{"formula": "pyrite-type ruthenium ditelluride (100) deposited on tetragonal tin dioxide (110)", "xc": "r2SCAN+rVV10", "ideal work of separation (W_sep) [J/m2]": 1.19, "minimum interfacial distance [angstrom]": 2.49, "dipole-induced potential shift at the interface [eV]": -1.78}
{"formula": "Pmmn Cu3Al(021) on Fm-3m LaSe(100)", "xc": "r2SCAN+rVV10", "ideal work of separation (W_sep) [J/m2]": 1.82, "minimum interfacial distance [angstrom]": 2.69, "contact potential [eV]": 2.58}